Simulation summary

Task: estimate the EAM (force field) result for Ag2Cu3 (space group I4/mmm).
Answer: lowest Γ-point phonon frequency excluding acoustic modes (imaginary reported as negative) 84.77 cm-1